α-cristobalite SiO2(101) with a single-silanol density of 4.9 nm⁻², band of the O-H stretch of hydrogen-bonded OH bonded to Si (one mode per cell) at the reacting site after the step O-HfI3* + NH3 → O-HfI2(NH2)* + HI (earlier: HfI4 binds at O-H and loses I as HI), cell covering 1.6 square nanometres; GGA-PBEsol (remark: another conformer than in r2SCAN+rVV10; the product may have lower forms); average length of the bonds undergoing the stretching vibration 1.022 Å